α-Al2O3 in R-3c, Au on Al's site, charge -2, atom: Al with 6 O at 1.87 to 1.96 Å, 3.2 Å from the defect by r²SCAN -> ground-state Bader charge of Al 2.52 e, Bader charge difference Δq of Al (defective minus pristine crystal) 0.01 e
clean AlN(10-10) surface, surface Al atom (bonded to 3 N, and to F of the adsorbate; 0.2 Å above the adsorbate-free surface's top heavy atom) beside reacted NF3 (split into N (on N) and 3 × F (on Al)), adsorption density 1.08 nm⁻² by r2SCAN on r2SCAN+rVV10 geometries (remark: other products may be lower) -> ground-state Bader charge of Al 2.43 e, Bader charge on Al in the core-hole state, including the charge of the hole 2.78 e